Al3V (I4/mmm), interstitial N next to a vacancy of Al, vacancy on the 4d Al site, D022 structure; r2SCAN; relaxation volume (256-site supercell) 0.5 Å³; distance from the defect atom to the nearest Al atom 1.91 Å; distance from the N defect atom to the center of the vacant site 2.15 Å